{"formula": "SnSb2O5", "sg": "Pnma", "xc": "HSE06 hybrid DFT", "calculated least direct gap [eV]": 2.95, "calculated band gap with spin-orbit coupling [eV]": 2.27}
{"formula": "CaZn2P2", "sg": "P-3m1", "xc": "HSE06 hybrid DFT", "calculated least direct gap [eV]": 1.97}